compound, space group, system, method, remark, result
gas-phase ligand exchange between GaF3 and Zn(C2H5)2 to form Ga(C2H5)F2 and Zn(C2H5)F, -, -, ωB97M-V//ωB97X-D3(BJ), not checked against measurements, "enthalpy of reaction at 298 K -60.9 kJ/mol; ΔrG(100 °C, 1 bar) -66.1 kJ/mol; ΔrG(200 °C, 1 bar) -67.6 kJ/mol; ΔrG(300 °C, 1 bar) -69.0 kJ/mol; ΔrG(400 °C, 1 bar) -70.3 kJ/mol"
amorphous SiO2 with 4.1 OH per nm², -, "reaction O-[C6H15Si]* + HfCp(NMe2)3 → O-Hf(C5H5)(NMe2)2* + [C6H15Si]NMe2 (HfCp(NMe2)3 = (cyclopentadienyl)tris(dimethylamido)hafnium) at a full inhibitor layer of butyl(dimethylamino)dimethylsilane (bound by SiMe2(nBu)(NMe2) + H* → SiC6H15* + C2H7N; 2.1 per nm²), less one molecule per cell,, 1.45 nm² cell", optB88-vdW//r2SCAN+rVV10, not checked against measurements; one patch of a glass that a learned potential made; the separated products may be too high; the slab has a lower form, "overall reaction energy, separated reactants to separated products -0.45 eV"
"orthorhombic Hf0.5Zr0.5O2 MIM structure (W(001) electrodes, O excess of 6.0 atoms/nm²)", -, W atom (bonded to 14 W at 2.69 to 3.27 Å; 3.2 Å into the electrode from the electrode's outer plane that the polarization points towards) in a stack, DFT-r2SCAN, "one small model of the interface; the stack has a lower, rebuilt form", net atomic charge of W from Bader analysis of the ground state 0.05 e
LaAu2, P6/mmm, r2SCAN structure, DFT-PBEsol, the lattice has imaginary phonons at 295 K in one or more functionals, a-axis ρ₀λ figure of merit in the constant-mean-free-path approximation 10.8 ×10⁻¹⁶ Ω m²; c-axis ρ₀λ figure of merit in the constant-mean-free-path approximation 16.5 ×10⁻¹⁶ Ω m²; constant-mean-free-path ρλ (harmonic mean over the three principal axes) 12.2 ×10⁻¹⁶ Ω m²
4H-SiC, -, "Ti atom occupying a Si lattice site, in its lowest form at each charge", DFT-HSE06, a charge isn't stable at this strain; not checked against measurements, (0/-1) charge transition level above the VBM at -2% biaxial strain in the (001) plane 3.079 eV
reaction chain-C6* → CCCC* + C2* on Si-terminated MnP-type RhSi(011) (axes b < a < c), -, chain-C6: a chain of bare carbon atoms, rev-vdW-DF2, not checked against measurements, reaction energy with each species adsorbed separately 0.61 eV
amorphous HfO2 with 6.7 OH groups/nm², -, "Mo atom (in ClMoO2; bonded to 2 O and Cl, and to 2 O of the surface) of the adsorbed product of the step O-H* + MoO2Cl2 → O-MoO2Cl* + HCl, coverage 0.84 per nm²", r2SCAN on r2SCAN+rVV10 geometries, "one small patch, and a learned potential made the glass; the product may have lower forms; less sure, as electrons probably drifted into a level that the hole pulls down", "final-state Bader charge of Mo, including the core-hole charge 2.34 e; number of electrons gained by the adsorbate on core-hole formation from Bader analysis, which overestimates the charge transfer 0.57"
the aqueous half-reaction [Mn(NH3)4(H2O)2]³⁺ + e⁻ ⇌ [Mn(NH3)4(H2O)2]²⁺, -, -, LC-ωPBE-D3(BJ)/SMD//B3LYP-D4 with no outer waters and a literature proton hydration energy, the same calculation in ωB97M-V/SMD missed its lab check; the method's mean absolute error on like measurements is 0.44 V, E° vs SHE 1.04 V
hydroxyl-covered monoclinic ZrO2(-111) with a bridging OH density of 4.5 × 10¹⁴ cm⁻², -, "surface O atom (bonded to 3 Zr, and to Hf of the adsorbate; 0.7 Å below the adsorbate-free surface's top heavy atom) beside intact adsorbed HfCl4, coverage 0.75 per nm²", r2SCAN ΔSCF on r2SCAN+rVV10 geometries, "its lab check passed, but had no case like this; a bond of the surface opens", "O 1s binding energy (referenced to the vacuum level of the adsorbate-free surface, calibrated to one measured line) 534.97 eV; O 1s relative binding energy (substrate line set to zero) 0.31 eV; initial-state contribution to the substrate-referenced oxygen 1s binding-energy shift 0.34 eV; final-state component of the O 1s CLS (referenced to the substrate line) -0.03 eV"
electron-impact ion-pair formation from gas-phase SnHI3 giving SnHI2⁺ and I⁻, -, -, r2SCAN-D4//ωB97X-D3(BJ), not checked against measurements, thermodynamic threshold (T = 0 K) 7.06 eV
(010) YF3 surface, -, "ligand transfer F* + Al(CH3)3 → CH3* + AlF(CH3)2, which hands CH3 to a top Y atom (originally bonded to 8 F), 1.66 nm² cell", HSE06-D3(BJ)//r2SCAN+rVV10, r2SCAN+rVV10 missed its lab check on barriers; a higher saddle may lie on the way; a lower path may exist; the saddle may be that of another motion, "barrier height measured from the adsorbed state 1.20 eV; energy of the transition state relative to the isolated reactants -0.03 eV; transition-state energy relative to the adsorbed products 1.05 eV; overall energy barrier, desorption included (largest energy rise from any state to any later state) 1.99 eV"
gaseous CrCl, -, name: chromium monochloride, ωB97X-D3(BJ), -, net Hirshfeld charge on the Cr atom 0.39 e; net Hirshfeld charge on the Cl atom -0.39 e; Hirshfeld spin density on Cr 4.92; Hirshfeld spin density on Cl 0.08
substitutional Ni at a top-layer Si site of the Si-terminated PtSi(011) surface, -, "axes b < a < c, Ni relaxes off the site", RPBE on rescaled rev-vdW-DF2 geometries, the same calculation in rev-vdW-DF2 missed its lab check on pure metals, "E_sub (Ni replacing Si, vs. solid Si and FM solid Ni) 0.41 eV; E_seg (vs. equivalent site 5.1 Å deep, negative when this site is preferred) -0.50 eV"
amorphous InGaZnO4, -, "O atom (bonded to 2 In and 1 Zn; 2.97 Å from the defect) at an O vacancy holding one H (charge +1; as H on metal; the missing O was bonded to 2 In, 1 Ga and 1 Zn; nearest metals In at 2.0 Å, Zn at 2.1 Å, Ga at 2.2 Å, In at 2.8 Å and Zn at 3.2 Å)", LAK on r2SCAN geometries, such values missed their lab check; a learned potential made the glass, nuclear quadrupole coupling constant C_Q of ¹⁷O 5.01 MHz
alpha-Al2O3, R-3c, "complex formed by a La atom occupying an Al lattice site and an O interstitial, charge +1, C1 symmetry", RPBE at r2SCAN's lattice, -, O-O bond distance at the defect site 1.379 angstrom
"loss of one H atom from adsorbed CH3CH2CH3 to the Mo(110) surface, leaving CH3CH2CH2* and H*", -, -, harmonic transition-state theory on r2SCAN+rVV10//rev-vdW-DF2, the same calculation in rev-vdW-DF2 missed its lab check on barriers, "log10 k_fwd (s⁻¹) at 200 °C 5.9; log10 k_fwd (s⁻¹) at 300 °C 6.9; log10 k_fwd (s⁻¹) at 400 °C 7.6; 300 °C reverse rate constant per site at unit coverages, log10(k/s⁻¹) -0.7; log10 of the reactive uptake coefficient per gas-surface collision at T = 300 °C -4.4"
HfZrO4, Pc, "Al on Zr's site next to N on O's site, an ordered alloy, in its lowest form at each charge", DFT-r2SCAN, the supercell may bias an open shell's anisotropy; not checked against measurements, "min eig(Pij), elastic dipole tensor, q = -1, EF − E_VBM = 0 (positive for expansion) -5.8 eV; elastic dipole P_mid (intermediate eigenvalue, positive for outward expansion of the crystal), charge -1, EF = VBM -3.7 eV; maximum eigenvalue of the elastic dipole tensor Pij for q = -1 and EF = E_VBM (positive = expansive) 4.1 eV"
the Σ83 (735)[11-2] symmetric tilt grain boundary in diamond-cubic Si, -, -, DFT-r2SCAN, not checked against measurements; the cut leaves faces that lie above the crystal's plain ones, work of separation (W_sep) 2.56 J m⁻²
the gas-phase dissociative electron attachment e⁻ + SiMe2(OMe)2 → SiMe(OMe)2⁻ + CH3, -, -, PBE0-D3(BJ)//ωB97X-D3(BJ), not checked against measurements, thermodynamic threshold (T = 0 K) 2.91 eV
H2* + Cl* -> HCl* + H* step on the Ni(111) slab, -, -, RPBE//rev-vdW-DF2, not checked against measurements, reaction energy with each species adsorbed separately 0.66 eV
CH3CH2CH2C on Ir(211), -, -, r2SCAN+rVV10//rev-vdW-DF2, the same calculation in rev-vdW-DF2 missed its lab check, ΔEf [CH4(g)/H2(g) reference] 1.96 eV
the reaction Ir(C2H4)2* → Ir(C2H4)* + C2H4* on Si-terminated IrSi(011) (axes b < a < c), -, -, rev-vdW-DF2, "this method missed its lab check; only an estimate, as no saddle converged", reaction barrier measured from the adsorbed reactant 1.27 eV
wurtzite GaN, P63mc, "N-on-Ga antisite defect, charge -1, spin 1/2, about Cs symmetry, nucleus: N with 2 N at 1.46 Å, part of the defect and with the most spin", DFT-HSE06, -, ¹⁴N isotropic hyperfine coupling constant 45.9 MHz; ¹⁴N dipolar HFCC A_dip (A∥ = A_iso + 2A_dip) 40.6 MHz; e²Qq/h (¹⁴N) 4.56 MHz; quadrupolar asymmetry parameter ηQ 0.35; site spin magnetisation (Voronoi-cell integration) 0.693 electrons; net s-electron spin within the atom's projector augmented-wave sphere 0.025 electrons
polar orthorhombic (Pca21) HfO2 with Sn on 3.12% of the cation sites, -, "stress-free, one quasi-random Hf31SnO64 cell, single domain, axis 1 the long one and 3 along the polarization as counted from fluorite", DFT (LDA), not checked against measurements, stiffness matrix element C44 96 GPa; stiffness matrix element C55 100 GPa; stiffness matrix element C66 143 GPa